Calculated properties

According to r²SCAN+rVV10, the etch step (*O)3SiF + NH3(g) → (*O)2SiF(NH2) + *OH (NH3 breaking the Si-O back bond) on amorphous SiO2 with 4.1 OH per nm² (at the Si that starts bonded to F at 1.58, O at 1.60, O at 1.61 and O at 1.63 Å, whose 1.61 Å bond breaks, 1.45 nm² cell) (remark: this method missed its lab check on barriers; a higher saddle may lie on the way; one patch of a glass that a learned potential made; one site of one small amorphous model; the reference surface relaxed to a lower form; the surface is metastable, as it has a lower form) has an activation energy from the adsorbed state of 1.09 eV, an energy of the transition state with respect to the infinitely separated reactants of 0.39 eV and a reverse barrier of 1.07 eV.
According to optB88-vdW//r²SCAN+rVV10, the reaction Cl* + aniline → NHPh* + HCl on Si(100)-(2×1), with one Cl on each dimer atom (1.18 nm² cell) (remark: r2SCAN+rVV10 missed its lab check on barriers; the saddle may be that of another motion) has an activation barrier from the adsorbed state of 0.84 eV and an energy of the transition state with respect to the separated reactants of 0.34 eV.
According to rev-vdW-DF2//r²SCAN+rVV10, the reaction Ru(dmbd)(CO)2* + H2 → Ru(dmbd)(CO)2(H2) (which leaves the surface) on amorphous Si3N4 with 4.3 NH2 and 4.3 NH per nm², carrying the product of Ru(dmbd)(CO)3 → Ru(dmbd)(CO)2* + CO (in-plane cell area 1.16 nm²) (remark: not checked against measurements; its edge-sharing tetrahedra may be unusually reactive; one patch of a glass that a learned potential made; the slab has a lower form) has an activation barrier from the adsorbed state of 1.06 eV, an energy of the transition state with respect to the separated reactants of 0.98 eV, a reaction energy with the products still adsorbed, referenced to the separated reactants of 0.41 eV, a reaction energy from the separated reactants to the separated products of 0.97 eV and a by-product desorption energy of 0.56 eV.
According to RPBE//r²SCAN+rVV10, the etch step *Hf + *OH + HF(g) → *Hf-F + H2O(g) (HF turning OH into H2O) on hydroxylated monoclinic HfO₂ (1̄11) surface with 2.3 terminal OH/nm² and 2.3 bridging OH/nm² (1.31 nm² slab cell) (remark: not checked against measurements; a barrierless path may exist; a higher saddle may lie on the way; a lower path may exist; the saddle covers only a later part of the step) has an activation barrier from the start of the path of 0.19 eV and an ETS − E_separated reactants of -0.88 eV.